Simulation summary

At the PBEsol on HSE06 geometries level, La on Zr's site next to Sr on Hf's site in HfZrO4 in Pc (polar orthorhombic phase, Hf and Zr in alternate (001) planes, charge 0, spin 1/2, about C1 symmetry, nucleus: Hf with 7 O at 2.06 to 2.23 Å, 3.19 Å from the atom with the most spin) (remark: the defect's images may have set the spin's place; the isotropic part lacks core polarization) shows an isotropic ¹⁷⁷Hf hyperfine coupling a of -8.42 MHz and an axial ¹⁷⁷Hf hyperfine coupling b (A∥ = a + 2b) of -0.29 MHz. At the RPBE on r2SCAN+rVV10 geometries level, a short-circuited Pt(111)/Hf₀.₅Zr₀.₅O₂(111)/Pt(111) capacitor with the film in the ferroelectric Pca2_1 phase (6 cation planes thick, ordered alloy, fcc Pt strained to fit the film, abrupt single-domain model, polarization counted from cubic fluorite, with La in place of all the outermost cations and 1/2 O removed for each outermost cation at its top interface, at the bottom electrode) (remark: the same calculation in r2SCAN+rVV10 missed its lab check; an electrode reconstructed; includes any change in the interface's bonding) shows a change in the electron barrier on polarization switching (pointing away from the electrode minus toward it) of 0.10 eV.